Calculated properties

At the r²SCAN+U level, NaV3(SO4)2(OH)6 in No. 166 shows an energy of formation of -1.80 eV per atom.
According to r²SCAN, Sc6SbP2Se3 in No. 12 has a wavelength (dip in reflectance) of 700 nm and a reflectance (dip in reflectance) of 29 %.
According to r²SCAN, Hf2TiC2 in No. 59 has a log moment slope with log volume of 4.33 and a hydrostatic bulk modulus of 170 GPa.
According to r²SCAN, Rb2RaTa2O7 in I4/mmm has an electrons per atom (filled shells, Rb 4p) of 6.0, a band centre from the valence band top (filled shells, Rb 4p) of -9.34 eV, an electrons per atom (filled shells, Ta 5d) of 2.4, a band centre from the valence band top (filled shells, Ta 5d) of -3.42 eV, an electrons per atom (filled shells, O 2p) of 5.0 and a band centre from the valence band top (filled shells, O 2p) of -2.08 eV.